DFT results

RPBE predicts that Hg2AsF (R3m) (remark: doubtful) has a Fermi velocity averaged over the Fermi surface of 4.431 10⁵ m/s.